First-principles data

Q: What does LDA give for r-BN (R3m)?
A: The mean electron mass is 0.49 electron masses.